Simulation summary

compound	space group	functional	optical absorption per unit volume of a small spherical particle in water between 400 and 700 nm [μm²/μm³]	optical absorption per unit volume of a small spherical particle in water between 700 and 1350 nm [μm²/μm³]
orthorhombic niobium hemicarbide	No. 58	r2SCAN meta-GGA	12	4.7
orthorhombic La3Mg2Co	No. 65	r2SCAN meta-GGA	18	4.4
monoclinic Sc3SiTe2	No. 12	r2SCAN meta-GGA	14	4.8
Fr2TlCuBr6	Fm-3m	r2SCAN+rVV10	10	22
monoclinic Sr2Cu6ZnAl	No. 12	r2SCAN meta-GGA	28	3.8
tetragonal ThPd5Cu2	No. 139	r2SCAN meta-GGA	14	3.2
SrNi5Sb3	Cmcm	r2SCAN meta-GGA	27	6.2
Ba2Pt4InGe3	P-4m2	r2SCAN meta-GGA	26	6.2